- Ge2GaSb3Se8 (C222): MACE-MPA-0 (machine-learned potential) lowest q = 0 optical phonon frequency ν_opt (minus sign if imaginary) -76.22 cm^-1